With HSEsol, we obtain for Pb2TiO4 (I4/mmm) a calculated E<sub>gap</sub> of 2.3 eV.